α-cristobalite SiO2(101) with 4.9 single silanols per nm², surface O atom (bonded to H and Si, and to Mo of the adsorbate; donating an H bond to O; 0.1 Å below the adsorbate-free surface's top heavy atom) beside the adsorbed product of the step O-MoCl4* + MeOH → O-MoCl3(OMe)* + HCl (earlier: MoCl5 binds at O-H and loses Cl as HCl), coverage 0.61 per nm²
functional: r2SCAN on r2SCAN+rVV10 geometries
remark: the product may have lower forms
ground-state partial charge on O from Bader analysis: -1.46 e
atoms-in-molecules (AIM) charge on O with the core vacancy present and its charge counted: -0.92 e

bare, unpassivated ($\bar{1}$11) surface of the monoclinic polymorph of HfO$_{2}$, surface O atom (bonded to H and 2 Hf; 0.1 Å above the adsorbate-free surface's top heavy atom) beside reacted H2S (split into SH (on Hf) and H (on O)), coverage 0.76 per nm²
functional: r2SCAN on r2SCAN+rVV10 geometries
remark: other products may be lower
ground-state partial charge on O from Bader analysis: -1.32 e
atoms-in-molecules (AIM) charge on O with the core vacancy present and its charge counted: -0.82 e